Calculated properties

Crystal, Case, Functional, Remark, Result
cyclo[CH(SiI3)CHCHCHCH]_ads → cyclo[CH(SiI2)CHCHCHCH]_ads + I_ads at the Co/Si-terminated CoSi(100) surface, -, rev-vdW-DF2, not checked against measurements; a bond is so stretched that an adsorbate may be little more than its pieces, reaction energy (each species adsorbed separately) -2.06 eV
surface reaction AlH(CH3)Br* → AlH(CH3)* + Br* on the Al-terminated γ-TiAl(110) surface, -, rev-vdW-DF2, -, Al-Br distance in the transition state (breaking bond) 3.35 Å; magnitude of the transition state's imaginary frequency (rigid slab) 39 cm-1; net Bader charge on the adsorbate in the transition state -1.29 e; zero-point correction to the forward barrier -0.01 eV
C2H5* + O* → CH3CH* + OH* step on the (211) surface of Rh, -, optB88-vdW//rev-vdW-DF2, the same calculation in rev-vdW-DF2 missed its lab check, activation barrier from the separately adsorbed reactants 1.25 eV
bond scission of adsorbed BNB that gives BN* and B* on iridium (211), -, rev-vdW-DF2, not checked against measurements, reaction energy (each species adsorbed separately) -0.61 eV
single H2 molecule in an interstitial position in amorphous 1:2 Ga-Zn oxide, "E_F at the CBM, relative to H2 gas", HSE06, a learned potential made the glass; not checked against measurements, "standard deviation over sites beside voids of the formation energy (charge 0, where H2 stays whole) 0.08 eV"
amorphous oxide of Ga and Zn in the atomic ratio 1:5, "Ga atom (bonded to 4 O; 3.82 Å from the defect) at an O vacancy holding two H (charge +2; as one H on metal and a hydroxyl; the missing O was bonded to 2 Ga and 1 Zn; nearest metals Ga at 1.4 Å, Zn at 1.9 Å, Ga at 2.3 Å, Zn at 3.6 Å and Zn at 3.6 Å)", r2SCAN, such values missed their lab check; a learned potential made the glass; includes a lasting rearrangement of the glass, quadrupole coupling C_Q of ⁷¹Ga 15.9 MHz; field-gradient asymmetry η 0.73
aqueous [Bi(OH)3], "trigonal pyramidal, singlet", ωB97M-V/SMD//B3LYP-D4 with no outer waters, -, intrinsic atomic orbital charge on Bi 1.74 e; mean intrinsic atomic orbital charge per hydroxide ligand -0.58 e; intrinsic atomic orbital charge on the most positive H 0.389 e
amorphous In-Ga-Zn oxide (In:Ga:Zn = 4:1:1), "In atom (bonded to 6 O at 2.06 to 2.36 Å), defect-free, quenched sample 3", HSE06 on r2SCAN geometries, "such values missed their lab check, which had only other elements; a learned potential made the glass", quadrupole coupling C_Q of ¹¹⁵In -177 MHz
"amorphous Si3N4, surface groups: 4.3 NH2/nm² + 4.3 NH/nm²", "reaction MoOF4 → MoOF3* + F* at a full inhibitor layer of acetic acid (bound by AcOH + NH2* → C2H3O2* + NH3; 4.3 per nm²), A = 1.16 nm², P = 10 Pa", transition-state theory on rev-vdW-DF2//r2SCAN+rVV10, "not checked against measurements; from a constrained structure, not a true saddle; its edge-sharing tetrahedra may be unusually reactive; one patch of a glass that a learned potential made; the slab has a lower form; the true top may be higher; with estimated vibrations", log10 of the rate constant of the reaction from the adsorbed state in s⁻¹ (400 °C) 2.6
one Sn atom on free-standing monolayer h-BN with a single B vacancy whose 3 rim atoms are replaced by O, -, RPBE on r2SCAN+rVV10 geometries, the same calculation in r2SCAN+rVV10 missed its lab check, "binding energy (at its deepest site, against the free atom, positive if bound) 0.03 eV; energy relative to the free atom (at the transition state for passing through) 4.51 eV; energy relative to an adatom on the pristine sheet (at its deepest site) 0.02 eV; energy relative to an adatom on the pristine sheet (at the transition state for passing through) 4.55 eV"
polar orthorhombic ZrO2 with Si substituting for 6.25% of the cations, "(001) film, -1% biaxial strain, Zr30Si2O64 SQS cell, single domain, axis 1 = long axis, axis 3 ∥ P (fluorite reference)", LDA, not checked against measurements, elastic constant C11 359 GPa; elastic constant C22 377 GPa; elastic constant C33 395 GPa; elastic constant C23 137 GPa; elastic constant C13 128 GPa; elastic constant C12 151 GPa
amorphous oxide of In and Ga in the atomic ratio 1:2, "O atom (bonded to 3 Ga at 1.85 to 1.98 Å), quenched structure 2, no defects", LAK on r2SCAN geometries, such values missed their lab check; a learned potential made the glass, quadrupole coupling C_Q of ¹⁷O 6.13 MHz